First-principles data

Within PBEsol ΔSCF on r2SCAN geometries, a Ta atom (bonded to 1 O at 2.14 Å, 5 N at 2.20 to 2.40 Å and 2 Ta at 2.74 to 2.76 Å; in the electrode's outer plane) in a stack of m-phase HfO2(001) contacted on both sides by TaN(001) (remark: atoms' shifts narrowly missed their lab check; one small model of the interface; the stack has a lower, rebuilt form) is found to have a Ta 4f binding energy relative to gas-phase TaF5 (solid referenced to the Fermi level, gas to the vacuum level) of -11.22 eV, a ΔBE (Ta 4f, vs. electrode-interior mean) of 0.28 eV, an initial-state (IS) term of the Ta 4f core-level shift (CLS) with the mean line inside the electrode set to zero of 0.29 eV and a final-state relaxation contribution to the Ta 4f binding-energy shift with respect to the average line inside the electrode of -0.01 eV.